Calculated properties

DFT-r2SCAN predicts that F in an interstitial position in MgTa2N4 (magnesium tantalum nitride) [Cmcm] has a change of the cell's net moment with one F atom added of 0.00 μB. DFT-r2SCAN gives F in an interstitial position in Zr2Al4C5 (zirconium aluminum carbide) [R-3m] a change of the cell's net moment with one F atom added of 0.00 μB. DFT-r2SCAN gives interstitial F in Nb5Ge [Cmmm] a change of the cell's net moment with one F atom added of 0.00 μB. DFT-r2SCAN predicts that F in an interstitial position in HfZr5C6 (hafnium zirconium carbide) [C2/m] has a change of the cell's net moment with one F atom added of 0.00 μB. DFT-r2SCAN predicts that F in an interstitial position in HfNb3C4 (hafnium niobium carbide) [Pm-3m] has a change of the cell's net moment with one F atom added of 0.00 μB. DFT-r2SCAN gives interstitial F in ZrNb5C6 [C2/m] a change of the cell's net moment with one F atom added of 0.00 μB.